Computed values

Sr2Ac2N3H in R-3m, No. 166 (temperature: 300) was studied in PET-OMat, anharmonic (SCPH), static frequency at 300 K, on a structure that the potential relaxed and DFT didn't, where its static SCPH frequency of the lowest zone-center optical mode at 300 K using an MLIP equals 17 cm-1.
Within HSE06, Ra3Ho4O9 in R32, No. 155 (remark: 4f levels left out) is found to have a calculated VBM–CBM gap of 4.37 eV.
Na2Ga2As2O7 in P-3, No. 147 (gap: G0W0) was studied in the Bethe-Salpeter equation (on r2SCAN's bands, from G0W0's gap), where its calculated optical gap (first bright exciton, based on the G₀W₀ band gap) equals 5.48 eV.
Within r2SCAN+rVV10, BaCdSnAs2 in Cmc2_1, No. 36 is found to have a volume per atom of 30.4 Å³/atom.
Within r2SCAN, Cu2CdSiSe4 in Pmn21 is found to have a highest hole effective mass in any crystal direction of 1.94 m0, a splitting between the top two valence bands at the VBM of 0.13 eV, a smallest vertical gap to the next band up among states near the conduction band edge of 0.70 eV, a minimum splitting between the top two valence bands near the VBM of 0.04 eV, a splitting between the spin-up and spin-down conduction band minima of 0.00 eV and a depth of the highest opposite-spin valence state below the valence band maximum of 0.00 eV.
Within r2SCAN, averaged at 300 K, PbSb2O6-type CaSb2O6 is found to have an avg. mh* of 4.70 m0.
Au3TlSi in Pm-3m, No. 221 was studied in r2SCAN, where its density equals 12.00 g cm⁻³, its E_coh per atom equals 3.36 eV/atom and its electronic density of states at the Fermi level N(EF) equals 0.135 per eV per atom.
Within the Bethe-Salpeter equation (on r2SCAN's bands), CeNCl in P4/nmm, No. 129 is found to have an Eb^BSE (lowest singlet exciton) of 0.456 eV, an energy separation from S1 to the first bright excitonic state of 0.000 meV, a first bright exciton's total oscillator strength of 0.70 per nm³ and an energy of the lowest singlet exciton relative to the lowest triplet of 145.5 meV.
Within r2SCAN, SrPb2Sn in P4/mmm is found to have a density of 8.46 g cm⁻³, a formation energy with respect to competing phases of 35 meV/atom, an E_coh per atom of 3.09 eV/atom and an electronic density of states at the Fermi level N(EF) of 0.23 per eV per atom.
Within PBEsol with the coupling to phonons, Re2Al3Ge in P4mm is found to have a γ of 33.20 mJ/(mol K²).
Hf2Ni2GaBi in P-4m2 (no spin) was studied in r2SCAN, where its ΔHf equals -0.51 eV/atom.
r-BN was studied in r2SCAN+D4, where its net magnetic moment μ equals 0.00 Bohr magnetons per atom.
Within strained cells' levels (r2SCAN, without spin-orbit coupling), BeTe in P4/nmm, No. 129 (temperature: 300, bands: hse06, carriers: holes, doping: 19) is found to have a hole deformation potential Ξh of 4.0 eV.
Within r2SCAN+rVV10, MgAl2As2Te2 in P-3m1 is found to have a ΔHf of -0.56 eV/atom.
KIO2F2 in Pca2_1, No. 29 (window: 120 400) was studied in r2SCAN+rVV10, where its dominant Raman peak position (120–400 cm⁻¹ window) equals 318 cm-1, its differential Raman cross-section per unit volume of the most intense peak between 120 and 400 cm⁻¹ equals 78.7 10⁻⁹ per cm and steradian, its combined scattering efficiency of all Raman peaks from 120 to 400 cm⁻¹ (longitudinal optical phonons omitted) equals 372.8 10⁻⁹ per cm and steradian, its area of the dominant Raman band in the 120–400 cm⁻¹ window normalised to the whole-spectrum area equals 6 % and its maximum zone-center phonon frequency without the nonanalytic correction equals 849 cm-1.
PdTa2Se5 in Cmcm was studied in r2SCAN+rVV10, where its volume per atom equals 23.0 Å³/atom.